## In$_2$Ag$_9$Ba$_3$ (space group Immm, No. 71)
DFT-r2SCAN results
optical dielectric constant (real part, 633 nm): -9.4
ε$_2$ at 633 nm: 13

## Zn$_6$Au$_6$Ag (space group P6/mmm, No. 191)
DFT-r2SCAN results
optical dielectric constant (real part, 633 nm): -20
ε$_2$ at 633 nm: 19

## CoNb (space group Cmcm, No. 63)
DFT-r2SCAN results
optical dielectric constant (real part, 633 nm): 11
ε$_2$ at 633 nm: 31

## Ga$_4$AgNi$_5$ (space group P4/mmm, No. 123)
DFT-r2SCAN results
optical dielectric constant (real part, 633 nm): -5.6
ε$_2$ at 633 nm: 11

## RhPd6Au (space group P4/mmm)
DFT-r2SCAN results
optical dielectric constant (real part, 633 nm): -17
ε$_2$ at 633 nm: 21

## Ca$_3$SbP (space group Pmma, No. 51)
r2SCAN+rVV10 results
optical dielectric constant (real part, 633 nm): 13
ε$_2$ at 633 nm: 3.1

## Ca2CoGa4Ge2 (space group I4/mmm)
DFT-r2SCAN results
optical dielectric constant (real part, 633 nm): 5.4
ε$_2$ at 633 nm: 21

## Al$_2$ZnPt$_2$PdZr$_3$ (space group Amm2, No. 38)
DFT-r2SCAN results
optical dielectric constant (real part, 633 nm): 2.1
ε$_2$ at 633 nm: 31

## Ni$_6$MoTi (space group Pmm2, No. 25)
DFT-r2SCAN results
optical dielectric constant (real part, 633 nm): 4.4
ε$_2$ at 633 nm: 38

## MnTe$_2$ (space group R$\bar{3}$m, No. 166)
r2SCAN+rVV10 results
optical dielectric constant (real part, 633 nm): 1.5
ε$_2$ at 633 nm: 13

## GaZn$_2$PtLa (space group Imm2, No. 44)
DFT-r2SCAN results
optical dielectric constant (real part, 633 nm): -7.5
ε$_2$ at 633 nm: 12

## Ag8ZnAl4 (space group C2/m)
DFT-r2SCAN results
optical dielectric constant (real part, 633 nm): -15
ε$_2$ at 633 nm: 18

## AuY$_4$S$_2$ (space group Cmcm, No. 63)
DFT-r2SCAN results
optical dielectric constant (real part, 633 nm): -1.2
ε$_2$ at 633 nm: 7.8

## Ti6CP2 (space group P-62m)
DFT-r2SCAN results
optical dielectric constant (real part, 633 nm): -3.5
ε$_2$ at 633 nm: 31

## Mg$_6$Sc$_5$Y (space group Immm, No. 71)
DFT-r2SCAN results
optical dielectric constant (real part, 633 nm): -4.2
ε$_2$ at 633 nm: 17

## Nb5In2 (space group C2/m)
DFT-r2SCAN results
optical dielectric constant (real part, 633 nm): 0.68
ε$_2$ at 633 nm: 25

## MoHfN$_2$ (space group Pnma, No. 62)
DFT-r2SCAN results
optical dielectric constant (real part, 633 nm): 13
ε$_2$ at 633 nm: 12

## La4PtAgAu2 (space group R-3m)
DFT-r2SCAN results
optical dielectric constant (real part, 633 nm): -5.3
ε$_2$ at 633 nm: 15

## Zn$_6$Pd$_4$La (space group P$\bar{6}$m2, No. 187)
DFT-r2SCAN results
optical dielectric constant (real part, 633 nm): -18
ε$_2$ at 633 nm: 9.7

## Ba2AgO2F2 (space group I4/mmm)
DFT-r2SCAN results
optical dielectric constant (real part, 633 nm): 0.90
ε$_2$ at 633 nm: 0.73

## Ba4GaAs4 (space group P42/nmc)
r2SCAN+rVV10 results
optical dielectric constant (real part, 633 nm): 8.0
ε$_2$ at 633 nm: 4.2

## Sn$_3$Rh$_2$RuMg$_3$ (space group P$\bar{6}$2m, No. 189)
DFT-r2SCAN results
optical dielectric constant (real part, 633 nm): -0.86
ε$_2$ at 633 nm: 15

## SnZn$_4$Pt$_{15}$ (space group P4/mmm, No. 123)
DFT-r2SCAN results
optical dielectric constant (real part, 633 nm): -5.2
ε$_2$ at 633 nm: 32

## BaPt2Cu (space group R3m)
DFT-r2SCAN results
optical dielectric constant (real part, 633 nm): 0.50
ε$_2$ at 633 nm: 12

## La3Pt2Zn2Si4 (space group Immm)
DFT-r2SCAN results
optical dielectric constant (real part, 633 nm): 8.6
ε$_2$ at 633 nm: 17

## Mg2RhIn2 (space group I41/amd)
DFT-r2SCAN results
optical dielectric constant (real part, 633 nm): -8.9
ε$_2$ at 633 nm: 17

## Sn$_2$In$_6$Au (space group P$\bar{6}$2m, No. 189)
DFT-r2SCAN results
optical dielectric constant (real part, 633 nm): -34
ε$_2$ at 633 nm: 29

## Sr3ScV2O9 (space group P-3m1)
r2SCAN+U results
optical dielectric constant (real part, 633 nm): 5.5
ε$_2$ at 633 nm: 0.05

## Ti2SiN (space group P63/mmc)
DFT-r2SCAN results
optical dielectric constant (real part, 633 nm): 3.9
ε$_2$ at 633 nm: 17

## Ga$_4$IrSr (space group Pmma, No. 51)
DFT-r2SCAN results
optical dielectric constant (real part, 633 nm): 7.9
ε$_2$ at 633 nm: 29

## Pd$_4$Ba$_3$Sb$_4$ (space group C2/m, No. 12)
r2SCAN+rVV10 results
optical dielectric constant (real part, 633 nm): 1.3
ε$_2$ at 633 nm: 8.5

## Zr$_2$B (space group C2/m, No. 12)
DFT-r2SCAN results
optical dielectric constant (real part, 633 nm): -3.5
ε$_2$ at 633 nm: 24